Computed values

When the defect chalcopyrite manganese gallium sulfide (102) surface (outermost layer MnGa₂S₄, subsurface MnGa₂S₄, from the bulk band edges) is calculated with r²SCAN, the electron affinity (EA) is 4.04 eV.
When the Co₄B₆O₁₃ (110) surface [I4̄3m] (outermost layer half a layer of B, subsurface 2 O, from the bulk band edges) is calculated with r2SCAN+U, the electron affinity (EA) is 3.63 eV.
We ran r²SCAN on the stannite-type copper cobalt tin selenide (110) surface (outermost layer CoSnSe₂, subsurface Se, from the bulk band edges) and found that its electron affinity (EA) is 4.81 eV.
When the zinc ultraphosphate (010) surface [P1̄] (outermost layer O, subsurface O, 2 O, P, PO, P and O, from the bulk band edges) is calculated with r²SCAN, the electron affinity (EA) is 3.46 eV.
We ran r2SCAN+rVV10 on the (10-1) surface of YSc2In3Se6 [C2/m] (ending in 2 Se over Se, from the bulk band edges) and found that its electron affinity (EA) is 3.12 eV.
When the Hf₃Ni₄Sb₄ (100) surface [I4̄2m] (outermost layer 2 Ni, subsurface Hf₃Sb₄, from the bulk band edges) is calculated with HSE, the electron affinity (EA) is 3.46 eV.
Experiment gives SrTiO3 (Pm-3m) an electron affinity of 3.9 eV. When the cubic strontium titanium oxide (100) surface (outermost layer half a layer of TiO₂, subsurface SrO, from the bulk band edges) is calculated with r²SCAN, the electron affinity (EA) is 3.57 eV.
When the (110) surface of SrCa3F8 [Pm-3m] (ending in SrCaF4 over Ca2F4, from the bulk band edges) is calculated with r²SCAN, the electron affinity (EA) is -0.44 eV.